Within DFT (r2SCAN), GeIrSe [P2₁] is found to have a mean electron mass of 1.70 electron masses.